Simulation summary

An O atom (bonded to 1 Ga and 2 Zn; to 2 Ga and 2 Zn without the defect; 1.71 Å from the defect) at an O vacancy (charge 0; the missing O was bonded to 1 Ga and 2 Zn; nearest metals Ga at 1.6 Å, Zn at 1.7 Å, Zn at 2.1 Å, Zn at 2.9 Å and Ga at 3.0 Å) in amorphous InGaZnO4 of low density (5.24 g/cm³) was studied in r2SCAN (remark: such values missed their lab check; a learned potential made the glass; includes a lasting rearrangement of the glass; the sign means little, as η is near 1), where its oxygen-17 quadrupolar coupling C_Q equals -4.17 MHz and its quadrupolar asymmetry parameter ηQ equals 0.90.